{"compound": "bare GaN(10-10)", "system": "C atom (bonded to O and Mo, and to N of the surface) of intact adsorbed Mo(CO)6, coverage 1.01 per nm²", "method": "r²SCAN ΔSCF on r²SCAN+rVV10 geometries", "remark": "not checked against measurements", "initial-state part of the C 1s shift (relative to C bonded to O and Mo in gaseous hexacarbonylmolybdenum) [eV]": 0.34}
{"compound": "bare TiN(100)", "system": "C atom (bonded to 3 H and C) of intact adsorbed HNEtMe, coverage 0.86 per nm²", "method": "r²SCAN ΔSCF on r²SCAN+rVV10 geometries", "remark": "not checked against measurements", "initial-state part of the C 1s shift (relative to C bonded to 3 H and C in gaseous HNEtMe, after adding the adsorbate-free surface's work function) [eV]": 0.81}
{"compound": "Ru(0001), with a full layer of H in fcc hollows", "system": "C atom (in C9H24NO3Si, which has no bond to the surface; bonded to 2 H, O and C; 3.9 Å above the adsorbate-free surface's top heavy atom) of reacted (3-aminopropyl)triethoxysilane (turned into C9H24NO3Si (with H from the slab, with no bond to the surface)), coverage 0.63 per nm²", "method": "r²SCAN ΔSCF on r²SCAN+rVV10 geometries", "remark": "not checked against measurements; other products may be lower", "initial-state part of the C 1s shift (relative to C bonded to 2 H, O and C in gaseous APTES, after adding the adsorbate-free surface's work function) [eV]": 1.29}
{"compound": "pristine NiAl (110) facet", "system": "C atom (in a molecule with no bond to the surface; bonded to 3 H and N; C-N 1.45 Å; one of 2 alike) of intact adsorbed Ta(NMe2)5, areal coverage of 1.08 per square nanometer", "method": "r²SCAN ΔSCF on r²SCAN+rVV10 geometries", "remark": "not checked against measurements", "initial-state part of the C 1s shift (relative to C bonded to 3 H and N in gaseous Ta(NMe2)5, after adding the adsorbate-free surface's work function) [eV]": 1.09}
{"compound": "bare Si(111), with adatoms and rest atoms (2×2)", "system": "C atom (in C5H7O2; bonded to 3 H and C; one of 2 alike) of reacted acetylacetone (enol) (split into C5H7O2 (on Si) and H (on Si)), coverage 0.65 per nm²", "method": "r²SCAN ΔSCF on r²SCAN+rVV10 geometries", "remark": "not checked against measurements; the real surface's full reconstruction is left out; other products may be lower", "initial-state part of the C 1s shift (relative to C bonded to 3 H and C in gaseous Hacac, a mean over 2 such atoms) [eV]": 1.17}
{"compound": "hydroxylated m-HfO2(001) at a bridging OH coverage of 7.6 nm⁻²", "system": "C atom (in C4HF6; bonded to 2 F and C) of reacted hexafluorobutadiene (turned into C4HF6 (with H from the slab, on Hf and O)), areal coverage of 0.95 per square nanometer", "method": "r²SCAN ΔSCF on r²SCAN+rVV10 geometries", "remark": "not checked against measurements; other products may be lower", "initial-state part of the C 1s shift (relative to C bonded to 2 F and C in gaseous C4F6) [eV]": 0.22}
{"compound": "hydroxylated hexagonal La2O3(0001), with 10.0 OH per nm²", "system": "C atom (in C6H16N2Zr; bonded to 3 H and C; one of 2 alike) of the adsorbed product of the step O-H* + O-Zr(NEtMe)3* → (O)2Zr(NEtMe)2* + HNEtMe (earlier: Zr(NEtMe)4 binds at O-H and loses NEtMe as HNEtMe), coverage 0.83 per nm²", "method": "r²SCAN ΔSCF on r²SCAN+rVV10 geometries", "remark": "not checked against measurements; one of several forms of this termination; the surface is metastable, as it has a lower form; the product may have lower forms", "initial-state part of the C 1s shift (relative to C bonded to 3 H and C in gaseous Zr(NEtMe)4) [eV]": -0.67}
{"compound": "bare Cu(111)", "system": "C atom (bonded to 3 H and O; one of 4 alike) of intact adsorbed Ti(OMe)4, coverage 1.14 per nm²", "method": "r²SCAN ΔSCF on r²SCAN+rVV10 geometries", "remark": "not checked against measurements", "initial-state part of the C 1s shift (relative to C bonded to 3 H and O in gaseous Ti(OMe)4, after adding the adsorbate-free surface's work function) [eV]": 1.34}
{"compound": "bare a-Al2O3", "system": "C atom (bonded to 2 O and C) of intact adsorbed acetic acid, areal coverage of 0.90 per square nanometer", "method": "r²SCAN ΔSCF on r²SCAN+rVV10 geometries", "remark": "not checked against measurements; one small patch, and a learned potential made the glass; at best metastable, as a reacted form is lower", "initial-state part of the C 1s shift (relative to C bonded to 2 O and C in gaseous AcOH) [eV]": 2.20}
{"compound": "pristine Cu2O (111) facet", "system": "C atom (in C13H17HfO; bonded to 3 C and Hf; one of 2 alike) of reacted Hf(MeCp)2Me(OMe) (split into C13H17HfO (on O) and CH3 (on Cu)), areal coverage of 0.81 per square nanometer", "method": "r²SCAN ΔSCF on r²SCAN+rVV10 geometries", "remark": "not checked against measurements; another termination may be more stable; the surface is metastable, as it has a lower form; includes a rearrangement of the slab; other products may be lower", "initial-state part of the C 1s shift (relative to C bonded to 3 C and Hf in gaseous Hf(MeCp)2Me(OMe)) [eV]": 1.33}